Within a mean-field microkinetic model on rev-vdW-DF2 (worse than guessing on published processes), Ir-on-Ir(111) thermal ALD (Ir(C5H5)(CO)2 → O$_3$ → H$_2$) (doses: 10 Pa for 2 s then 100 Pa for 10 s then 100 Pa for 10 s, with 5 s purges) (remark: this model missed its lab check; the precursor already loosens a ligand as it lands; the model has no sink for the precursor's carbon, so any that stays limits growth; no growth of Ir, with solid C favoured; that may be false, as this functional puts deposition too far uphill) is found to have a net Ir growth per cycle at 100 °C of 0.011 atoms/nm².